Computed values

* bare TiN(100) slab, MoO2Cl2 adsorbed on a full inhibitor layer of bis(dimethylamino)dimethylsilane (bound by SiMe2(NMe2)2 → SiC4H12N* + C2H6N*; 1.1 per nm²), surface cell area 1.78 nm²: r2SCAN+rVV10 d(Mo_ads–N_surf), shortest 2.18 Å, d(O_ads–Ti_surf), shortest 1.88 Å, height of the precursor's Mo relative to the undisturbed layer's topmost non-H atom -0.9 Å, Bader charge of the adsorbate -1.57 e